Simulation summary

With LAK on r2SCAN geometries, we obtain for a Zn atom (bonded to 4 O; 3.88 Å from the defect) at interstitial H (charge -1; as a hydroxyl; nearest metals Zn at 2.4 Å, Zn at 2.5 Å, Ga at 2.5 Å, Ga at 2.5 Å and In at 2.8 Å) in amorphous InGaZnO₄ (remark: such values missed their lab check; a learned potential made the glass; metals trap two of the electrons, and in HSE06 such forms are almost never as stable as charge +1) a nuclear quadrupole coupling constant C_Q of ⁶⁷Zn of 15.5 MHz.